Calculated properties

- CNH* → NH* + C* on Ni/Si-terminated NiSi(111): optB88-vdW//rev-vdW-DF2 (remark: not checked against measurements; the surface itself rearranges) reaction energy with each species adsorbed separately -0.43 eV
- CNH2* on Si-terminated PtSi(011) (setting with b < a < c): optB88-vdW//rev-vdW-DF2 (remark: the same calculation in rev-vdW-DF2 missed its lab check; the surface itself rearranges) E_form (ref. CH4(g), NH3(g), H2(g)) 1.97 eV
- wurtzite AlN with 12.5% Ga and 12.5% La on the cation sublattice, stress-free, one quasi-random Al36Ga6La6N48 cell, single domain: HSE06 (remark: not checked against measurements) piezoelectric modulus e33 1.45 C/m², piezoelectric modulus e31 -0.52 C/m², piezoelectric modulus e15 -0.53 C/m², e31,f -1.03 C/m²
- parallel-oriented WSe2 bilayer during a lateral shift of its top layer from AbA BcB to AbA CaC stacking, at +4% biaxial strain, sites lettered from the bottom, anions in capitals: optB86b-vdW (remark: not checked against measurements) unit-cell parameter frozen at the single-layer value for the imposed strain 3.429 Å, change in electrostatic potential difference across the slab (vacuum above minus vacuum below) 131.7 mV, switchable P_2D (half the absolute change in vertical dipole per area) 0.583 pC/m, monolayer 2D elastic constant C11 93.3 N/m, monolayer 2D elastic constant C12 18.0 N/m
- pristine Mo(110), MoO2Br2 adsorbed on a full inhibitor layer of (dimethylamino)trimethylsilane (bound by SiMe3(NMe2) → SiC5H14N* + ½ H2; 2.0 per nm²), less one molecule per cell,, 1.54 nm² cell, gas at 10 Pa: transition-state theory on r²SCAN+rVV10 (remark: not checked against measurements; with estimated vibrations) log10 of the equilibrium fractional coverage of the molecular (non-dissociated) precursor state at 400 °C, ignoring its reactions 0.0
- amorphous SiO2 slab with 4.1 Si-bound CH3 groups per nm² of surface, etch step (*O)3Si(CH3) + H2O(g) → (*O)2Si(CH3)(OH) + *OH (H2O breaking the Si-O back bond), at the Si that starts bonded to O at 1.62, O at 1.64, O at 1.67 and C at 1.85 Å, whose 1.62 Å bond breaks, 1.45 nm² cell: rev-vdW-DF2//r²SCAN+rVV10 (remark: not checked against measurements; one patch of a glass that a learned potential made; one site of one small amorphous model) adsorption energy ΔE_ads of the unreacted species (more negative = more strongly bound) -0.33 eV, ΔEr for the best of the sites examined (separated reactants to product) -1.58 eV
- hcp Ru(11-20) roughened by 0.75 monolayer of its own atoms on random lattice sites, mean of 2 samples, 80 Å² surface cell: r2SCAN (remark: not checked against measurements) k∥-conserving fraction of electron reflection 0.52, proportion of electrons scattered into another band on reflection 0.55
- ruthenium–osmium neutral-atom pair in isolation, lowest electronic state found, relative to the separate atoms: scalar-relativistic CCSD(T) (remark: not checked against measurements; lacks spin-orbit coupling, which matters here) V(r = 1.1 Å) 140.5 eV, V(r = 1.2 Å) 83.31 eV, V(r = 1.3 Å) 48.16 eV, V(r = 1.4 Å) 26.69 eV, V(r = 1.5 Å) 13.73 eV, V(r = 1.6 Å) 5.983 eV
- amorphous InGaZnO4 (cooled at 3 K/ps), defect-free: HSE06 on r²SCAN geometries (remark: such values missed their lab check, which had only other elements; a learned potential made the glass) ensemble average of the mean ¹¹⁵In C_Q magnitude over 7 quenched structures 219 MHz, minimum over 7 quenched structures of the average absolute quadrupolar coupling C_Q for ¹¹⁵In 191 MHz, highest per-sample mean magnitude of the ¹¹⁵In nuclear quadrupole coupling constant C_Q across 7 quenched samples 239 MHz, scatter (1σ) of the mean size of the quadrupole coupling C_Q of ¹¹⁵In (over 7 quenched samples) 15 MHz
- porous organosilicate glass (SiCOH) with two methyl groups to three Si (modelled as Si27C18O45H54), one N2 molecule: r²SCAN on r²SCAN+rVV10 geometries (remark: not checked against measurements; the glass is a bond-switching model; in some cells a lower path may be missing, or the top is approximate, as no saddle converged, or what the saddle joins is unconfirmed) 5-cell median of the bottleneck energy on the easiest permeation path through the glass, relative to the permeant in vacuum -0.02 eV, median diffusion barrier over 5 cells (highest point on the lowest-barrier path through the glass, relative to the lowest-energy site) 0.02 eV
- Al2Ti (Cmmm), antisite disorder, long-range order parameter -0.01, where 1 is ordered and 0 random: PBEsol root-mean-square displacement of atoms from their ideal lattice positions 0.12 Å, largest principal strain against the perfect crystal at equal volume (in any cell, uncertain by up to 2 points) 2.6 %
- CH3CHCH2 on the mixed hafnium/nitrogen-terminated HfN (100) surface: detailed balance with unit sticking on rev-vdW-DF2 (remark: this method missed its lab check on binding energies; the program warned about an electronic state) base-10 logarithm of the desorption rate constant in s⁻¹ at 200 °C 7.3, base-10 logarithm of the desorption rate constant in s⁻¹ at 300 °C 9.0, base-10 logarithm of the desorption rate constant in s⁻¹ at 400 °C 10.2